Cu2Ag3 in R-3m, rhombohedral, neutral Vac_Cu, supercell of 35 atoms | DFT-PBEsol | density of states within about 0.4 eV of the Fermi energy 0.287 states/eV per atom
Ca6O5F (010) in C2/m, monoclinic, slab thickness = 15.2 Å | DFT-PBEsol | density of states within about 0.2 eV of the Fermi energy 0.154 states/eV per atom
InSc2N in P63/mmc, hexagonal | DFT (r2SCAN) | V/N 17 Å³ per atom
Ru2PtCuAl2 in Cmmm | HISS+SOC | computed band gap 0.0 eV
Ir5Fe (010) in Cm, monoclinic, slab thickness = 6.8 Å | DFT (LDA) (remark: doubtful: it includes the strain energy of another functional's geometry) | surface energy per unit area 3.9 J/m2
Au2ZrMg3 in Pmc21, orthorhombic, neutral Vac_Mg (next to 5 Au and 8 Mg), supercell of 24 atoms | DFT (r2SCAN) | density of states within about 0.4 eV of the Fermi energy 0.490 states/eV per atom
W2Mo2S5Te3 in P3m1, Sb substituting for Te (site 3 of 3), 1 in 9 | hybrid DFT (HSE06) (remark: doubtful) | cell spin magnetic moment 0.500 μB | highest spin moment of any atom 0.060 μB
ordered GaP0.5As0.5 in P1, triclinic, neutral As_P (site 2 of 4), supercell size: 32 atoms, reference: pure elements | hybrid DFT (HSE06) (remark: doubtful: it includes the strain energy of another functional's geometry) | formation energy 0.1 eV